Calculated properties

Crystal; System; Method; Remark; Result
H-adsorbed NiAl(110) (θ = 26.0 H/nm², initially adsorbate-free surface); reaction H(g) → H(surface), cell area 0.92 nm²; RPBE//r²SCAN+rVV10; "r2SCAN+rVV10 missed its lab check; a rebuilt layer, which a real surface needn't reach"; ΔE_r averaged over coverage from 0 to this value -2.12 eV
Cl-adsorbed InP(110) (θ = 12.2 Cl/nm², initially adsorbate-free surface); reaction Cl(g) → Cl(surface), cell area 1.47 nm²; rev-vdW-DF2//r²SCAN+rVV10; "r2SCAN+rVV10 missed its lab check on metals; a rebuilt layer, which a real surface needn't reach"; ΔE_r averaged over coverage from 0 to this value -3.00 eV
H-terminated Si(110) (one H per top Si atom) with 6.4 H per nm² additionally adsorbed; reaction H(g) → H(surface), cell area 1.25 nm²; rev-vdW-DF2//r²SCAN+rVV10; "r2SCAN+rVV10 missed its lab check on metals; a rebuilt layer, which a real surface needn't reach"; ΔE_r averaged over coverage from 0 to this value -2.36 eV
AlN(0001), with NH2 on three in four of the top Al atoms and NH3 on the rest, after replacing 9.0 NH2 per nm² by Br; reaction NH2(surface) + 1/2 Br2(g) → Br(surface) + 1/2 N2(g) + H2(g), 1.00 nm² cell; r²SCAN+rVV10; "not checked against measurements; a rebuilt layer, which a real surface needn't reach; the polar slab has an unscreened field"; ΔE_r averaged over coverage from 0 to this value 0.07 eV
initially bare TiN(111), ending in Ti, after replacing 6.5 N per nm² by 3 Cl each; reaction N(surface) + 3 HCl(g) → 3 Cl(surface) + NH3(g), cell area 0.93 nm²; RPBE//r²SCAN+rVV10; "not checked against measurements; a rebuilt layer, which a real surface needn't reach; its electronic state is in doubt; r2SCAN+rVV10's magnetism here may be an artefact; the slab may be too thin"; "ΔE_r averaged over coverage from 0 to this value -1.79 eV; average ΔE of reaction over the coverage range from 3.2 per nm² to the present coverage 0.88 eV"
originally adsorbate-free Ge(100) with buckled dimer rows in p(2×2) order, with 12.5 Cl nm⁻² added by adsorption; reaction 1/2 Cl2(g) → Cl(surface), cell area 1.28 nm²; r²SCAN+rVV10; "this method missed its lab check on metals; a rebuilt layer, which a real surface needn't reach"; "ΔE_r averaged over coverage from 0 to this value -1.80 eV; average ΔE of reaction over the coverage range from 9.4 per nm² to the present coverage -1.49 eV"
clean Al(110) surface after uptake of 2.2 N atoms/nm²; reaction NH3(g) → N(surface) + 3/2 H2(g), cell area 0.90 nm²; r²SCAN+rVV10; "this method missed its lab check; a rebuilt layer, which a real surface needn't reach"; ΔE_r averaged over coverage from 0 to this value -0.56 eV
β-Si3N4(0001) with 6.0 F and 6.0 NH per nm², after adsorbing 5.3 HF per nm²; reaction HF(g) → HF(surface, split or whole), 1.50 nm² cell; rev-vdW-DF2//r²SCAN+rVV10; "not checked against measurements; a rebuilt layer, which a real surface needn't reach"; "ΔE_r averaged over coverage from 0 to this value -0.89 eV; average ΔE of reaction over the coverage range from 4.0 per nm² to the present coverage -1.04 eV"
fluorinated ZrO₂(1̄11) (monoclinic, rearranged, with F) + 4.5 adsorbed HF per nm²; reaction HF(g) → HF(surface, split or whole), cell area 1.33 nm²; RPBE//r²SCAN+rVV10; "not checked against measurements; a rebuilt layer, which a real surface needn't reach"; "ΔE_r averaged over coverage from 0 to this value -0.71 eV; average ΔE of reaction over the coverage range from 3.0 per nm² to the present coverage -1.57 eV"
clean Cu(111) surface after uptake of 13.7 F atoms/nm²; reaction 1/2 F2(g) → F(surface), cell area 0.66 nm²; rev-vdW-DF2//r²SCAN+rVV10; "r2SCAN+rVV10 missed its lab check; a rebuilt layer, which a real surface needn't reach"; "ΔE_r averaged over coverage from 0 to this value -2.60 eV; average ΔE of reaction over the coverage range from 9.1 per nm² to the present coverage -2.35 eV"
initially bare (101̄0) surface of wurtzite ZnO, with 1.5 nm⁻² O each replaced by 2 Cl; reaction O(surface) + 2 HCl(g) → 2 Cl(surface) + H2O(g), cell area 1.34 nm²; rev-vdW-DF2//r²SCAN+rVV10; not checked against measurements; "ΔE_r averaged over coverage from 0 to this value -2.23 eV; average ΔE of reaction over the coverage range from 0.7 per nm² to the present coverage -2.20 eV"
hydroxylated monoclinic HfO₂(001) with a bridging OH coverage of 7.6 per nm², in which 3.8 OH per nm² have been replaced by Br; reaction OH(surface) + 1/2 Br2(g) → Br(surface) + 1/2 O2(g) + 1/2 H2(g), cell area 1.05 nm²; rev-vdW-DF2//r²SCAN+rVV10; not checked against measurements; ΔE_r averaged over coverage from 0 to this value 1.98 eV